Computed values

Pt₃P₂ (C2/c); r²SCAN; average interband contribution to Im(ε) in the 800–2500 nm range 44
ZrRu₃Ga₂ (P3̄m1); r²SCAN; average interband contribution to Im(ε) in the 800–2500 nm range 23
Sr₂InSi₂ (P4/mbm); r²SCAN; average interband contribution to Im(ε) in the 800–2500 nm range 24
Y₂MnSi (Amm2); r²SCAN; average interband contribution to Im(ε) in the 800–2500 nm range 21